calcium scandium selenide Ca2ScSe3 (Immm) / PET-OMAD-S (machine-learned potential) / bulk modulus B 59 GPa
magnesium lead selenide MgPb4Se5 (Immm) / r2SCAN meta-GGA / bulk modulus B 52 GPa
Sc2GeS4 (C2/m) / DFT (PBEsol) / bulk modulus B 60 GPa
barium platinum fluoride BaPtF6 (R-3m) / DFT-LDA / bulk modulus B 90 GPa
B4AlSb3As2 (Imm2) / SevenNet-0 (machine-learned potential) / bulk modulus B 96 GPa
V9TiRe2 intermetallic (Cmmm) / PET-OMat-S (machine-learned potential) / bulk modulus B 193 GPa
MgLaGa2 (P4/mmm) / HSE06 hybrid DFT / bulk modulus B 55 GPa
ordered AlP0.2As0.8 (Imm2) / DFT (PBEsol) / bulk modulus B 75 GPa